First-principles data

sapphire (aluminum(III) oxide), Fe_Al defect, 0 charge state, S = 5/2, symmetry close to C3 by r2SCAN on HSE06 geometries -> net spin on all the Al atoms 0.03 electrons, net spin on all the Fe atoms 4.17 electrons, net spin on all the O atoms 0.80 electrons